DFT results

crystal; space group; theory; result
Co4MnNi3B4; Amm2; HSE06; calculated band gap E_g 0.00 eV
CdGa4As4S; R3m; PBEsol; mean atomic volume 23.0 Å^3/atom